We ran r2SCAN meta-GGA on the Ti-Nb-Al compound Ti3NbAl3 (P63/m, hexagonal) and found that its atomic volume is 16.3 Å3/atom.